According to r²SCAN+rVV10 on rev-vdW-DF2 geometries, an ordered monolayer of the thiol C18H38S (R-SH → RS* + ½ H2, R = octadecyl) on unmodified copper (100) (remark: not checked against measurements; without the metal adatoms that real thiolates bind; a small difference, which magnifies errors) has a reaction energy ΔE$_r$ per molecule inserted into the monolayer (from 3.94 to 4.51 molecules/nm², negative if downhill) of -2.7 eV and a reaction energy ΔE$_r$ per molecule inserted into the monolayer (from 4.51 to 5.26 molecules/nm², negative if downhill) of -3.4 eV.